HSE06 run on Ba4SSe3 (R-3m), neutral vacancy on the Se sublattice (site 2 of 2), 32-atom simulation cell (remark: doubtful: the moment doesn't fit the electron count, so bands are partly filled on this k-mesh) finished: calculated largest energy gap near the Fermi level = 1.844 eV, calculated electronic gap between occupied and empty levels = 0.000 eV, total spin moment ms of the cell = 0.750 μB, maximum site-projected spin moment = 0.010 μB
HSE06+D3 run on P2S3 (Pmn21) finished: calculated largest energy gap near the Fermi level = 3.353 eV, calculated electronic gap between occupied and empty levels = 3.353 eV
GW (G₀W₀@PBE) run on Cd5Zn3Se8 (Cm) finished: calculated largest energy gap near the Fermi level = 1.325 eV, calculated electronic gap between occupied and empty levels = 1.325 eV
DD-RSH-CAM run on FrInO2 (I-42d), neutral vacancy on the In sublattice, 32-atom simulation cell (remark: doubtful) finished: calculated largest energy gap near the Fermi level = 2.909 eV